Calculations on Zr2TaGe6 in C222, orthorhombic with r²SCAN yield a density of states within about 0.2 eV of the Fermi level of 0.277 states/eV per atom. Calculations on the (10-10) Ti6AuAs2 surface in P-62m, hexagonal (6.1 Å thick) with r²SCAN+D3(BJ)-ATM+SOC yield a density of states within about 0.2 eV of the Fermi level of 1.488 states/eV per atom. Calculations on the (11-20) MgAg3Ga3 surface in R-3m, rhombohedral (8.3 Å thick) with PBEsol (remark: doubtful) yield a density of states within about 0.2 eV of the Fermi level of 0.311 states/eV per atom. With r²SCAN, we obtain for Ta2Pt in I4/mmm, tetragonal a density of states within about 0.2 eV of the Fermi level of 0.931 states/eV per atom and a mean Fermi velocity of 4.035 10⁵ m/s. Calculations on the (100) SrAg2GaGe surface in I4mm, tetragonal (9.0 Å thick) with PBEsol+D3(BJ) yield a density of states within about 0.2 eV of the Fermi level of 0.391 states/eV per atom. Calculations on the (100) surface of Ti2VC3 in I4/mmm (7.5 Å film) with r²SCAN yield a density of states within about 0.2 eV of the Fermi level of 0.336 states/eV per atom. Calculations on a (001) film of VCuAl (about 8 Å thick, with Ag for the outermost Cu) with r²SCAN yield a density of states within about 0.2 eV of the Fermi level of 0.624 states/eV per atom. With LDA, we obtain for the (101) surface of Ru4FeGa5 in P4/mmm (11.7 Å film) a density of states within about 0.2 eV of the Fermi level of 0.854 states/eV per atom, a spin polarisation near the Fermi level of -7.78 % and a largest spin moment on one atom of 1.972 μB. Calculations on the (100) surface of PtPd2Ag6 in C2/m (16.9 Å film) with HSE06 yield a density of states within about 0.2 eV of the Fermi level of 0.227 states/eV per atom. Calculations on a slab cut parallel to the (0001) plane of NbRu3 (~9 Å thick) with rev-vdW-DF2 yield a density of states within about 0.2 eV of the Fermi level of 0.984 states/eV per atom. Calculations on the (11-20) LaIrNi2 surface in R3m, rhombohedral (8.4 Å thick) with r²SCAN yield a density of states within about 0.2 eV of the Fermi level of 1.077 states/eV per atom. With BEEF-vdW, we obtain for the (110) half-Heusler ScPtSn surface (9.0 Å thick) a density of states within about 0.2 eV of the Fermi level of 0.873 states/eV per atom. With HSE06, we obtain for the (001) Ru5PdGa6 surface in Immm, orthorhombic (6.4 Å thick) (remark: doubtful) a density of states within about 0.2 eV of the Fermi level of 0.493 states/eV per atom. Calculations on the (10-10) surface of Pd7Ag2 in P-31m (8.3 Å film) with r²SCAN yield a density of states within about 0.2 eV of the Fermi level of 1.443 states/eV per atom. Calculations on the (010) MgNiIn surface in Pnma, orthorhombic (6.4 Å thick) with HSE03 (remark: doubtful) yield a density of states within about 0.2 eV of the Fermi level of 0.561 states/eV per atom. With r²SCAN, we obtain for the (010) surface of MnB4 in Pnnm (10.7 Å film) (remark: doubtful) a density of states within about 0.2 eV of the Fermi level of 0.147 states/eV per atom and a spin polarisation near the Fermi level of 6.80 %.